Computed values

tetragonal La2MnAu3Ge4 in P-4m2, Au_{Ge} (q = 0) defect (site 2 of 3), 30-atom cell, from the pure elements
functional: hybrid DFT (HSE06)
remark: doubtful: it includes the strain energy of another functional's geometry
defect formation energy: 0.08 eV

orthorhombic TaNiTe2 in Pmna, Ta_{i} (q = 0) defect, 32-atom cell, from the pure elements
functional: rVV10
defect formation energy: 2.40 eV

tetragonal Au12Ag3Cu in P4/mmm, Cu_{Ag} (q = 0) defect (site 1 of 2), 32-atom cell, from the pure elements
functional: DFT (r2SCAN)
defect formation energy: 0.22 eV

monoclinic Sn4SeTe3 in P2/c, Te_{Se} (q = 0) defect, 32-atom cell, from the pure elements
functional: PET-OMAD-S (machine-learned potential)
defect formation energy: 0.25 eV